Computed values

formula & system & theory & remark & result \\
\hline
non-crystalline Ga-Zn oxide of metal composition Ga:Zn = 1:5 & Zn atom (bonded to 4 O; 3.86 Å from the defect) at an O vacancy (charge 0; the missing O was bonded to 1 Ga and 2 Zn; nearest metals Ga at 1.5 Å, Zn at 1.5 Å, Zn at 2.2 Å, Zn at 3.2 Å and Zn at 3.6 Å) & r²SCAN & not checked against measurements; a learned potential made the glass; with the core hole its sign may differ & initial-state Zn 1s binding-energy shift (relative to its element's mean in the defect-free film) 0.26 eV; initial-state Zn 1s binding-energy shift (relative to the same atom without the defect) -0.10 eV \\
hydroxylated α-Al₂O₃(0001) surface with 15.3 nm⁻² of bridging OH & reaction O-H* + SnMe(NMe2)3 → O-SnMe(NMe2)2* + HNMe2 (first ligand exchange), A_cell = 1.37 nm² & RPBE//r²SCAN+rVV10 & not checked against measurements; includes a rearrangement after desorption; other bonds change too & desorption energy of the gaseous product -1.54 eV \\